Ba5Bi2AsO (Cmc21)
functional: r²SCAN+rVV10
D(E$_{F}$) with spin-orbit interaction: 0.27 per eV per atom

Bi$_{2}$PPd$_{6}$ (Fm$\bar{3}$m, #225)
functional: r²SCAN
D(E$_{F}$) with spin-orbit interaction: 0.30 per eV per atom

CsCuSTe$_{2}$Zr (Cmcm, #63)
functional: r²SCAN+rVV10
D(E$_{F}$) with spin-orbit interaction: 0.02 per eV per atom

IrK$_{2}$S$_{2}$ (Immm, #71)
functional: r²SCAN
D(E$_{F}$) with spin-orbit interaction: 0.53 per eV per atom
cohesive energy with SOC: 3.70 eV atom⁻¹

Pd3Pt2Zn (Cmmm)
functional: r²SCAN
D(E$_{F}$) with spin-orbit interaction: 0.87 per eV per atom

AuLa$_{2}$Pt (P2$_{1}$/m, #11)
functional: r²SCAN
D(E$_{F}$) with spin-orbit interaction: 0.74 per eV per atom

Br$_{4}$LiTh (P2/m, #10)
functional: r²SCAN+rVV10
D(E$_{F}$) with spin-orbit interaction: 0.12 per eV per atom

Sr2Pd12Sb7 (P-3)
functional: r²SCAN
D(E$_{F}$) with spin-orbit interaction: 0.48 per eV per atom

I$_{6}$LiMnTl$_{2}$ (P$\bar{1}$, #2)
functional: r²SCAN+U+rVV10
D(E$_{F}$) with spin-orbit interaction: 0.35 per eV per atom

Au$_{3}$PtSr$_{2}$Zn$_{4}$ (P$\bar{4}$m2, #115)
functional: r²SCAN
D(E$_{F}$) with spin-orbit interaction: 0.41 per eV per atom

NiTaV (Imma, #74)
functional: r²SCAN
D(E$_{F}$) with spin-orbit interaction: 1.14 per eV per atom
cohesive energy with SOC: 5.75 eV atom⁻¹

AlIr$_{2}$Zr (P4/mmm, #123)
functional: r²SCAN
D(E$_{F}$) with spin-orbit interaction: 0.40 per eV per atom
cohesive energy with SOC: 6.45 eV atom⁻¹